Simulation summary

DFT-PBE predicts that Al substituting for Ni in NiSbS (space group P213) (1 in 8) has a substitution energy E_sub of 0.12 eV.

PBE+D3(BJ) gives a sheet of WSeTe (space group P-3m1) (2 layers) a mean nearest-neighbour (NN) spacing of 2.603 angstrom, a distance between the outermost atomic planes of 10.27 angstrom and an average layer-to-layer distance of 6.839 angstrom.

SevenNet-l3i5 (machine-learned potential) gives C substituting for N in Ca2NH (space group P-3m1) (1 in 9) a substitution energy E_sub of 3.40 eV.

MACE-MPA-0 (machine-learned potential) predicts that neutral Au_Ca in calcium gold arsenide (Ca₂AuAs) (space group Immm) (32-atom supercell, -3% in-plane biaxial strain, (110)-oriented in the ordered crystal's frame, pure-element reservoirs) has an energy of formation of 1.72 eV.

hybrid DFT (HSE06) predicts that neutral V_Ba (site 1 of 3) in barium hafnium titanium oxide (Ba₃HfTi₂O₉) (space group Cm) (30 atoms per supercell) (remark: doubtful: the moment doesn't fit the electron count, so bands are partly filled on this k-mesh) has a theoretical widest gap in the density of states around EF of 3.038 eV, a theoretical occupied-unoccupied gap of 0.000 eV, a net magnetic moment of the simulation cell (spin only) of 1 μB and a maximum local spin moment of 0.209 μB.

MACE-MPA-0 (machine-learned potential) gives neutral V_Ti in barium lead titanium oxide (Ba₂PbTiO₆) (space group P4mm) (pure-element reservoirs, 40-atom supercell) an energy of formation of 13.88 eV.

DFT (r2SCAN) gives the (100) surface plane of GeTiO₄ (space group P4̄2₁m) (d_slab = 6.8 Å) a theoretical E_gap of 2.82 eV.

DFT (r2SCAN) predicts that the (112̄0) surface plane of In₂CO (space group R3m) (d_slab = 9.2 Å) has an ionization potential (IP) of 4.76 eV.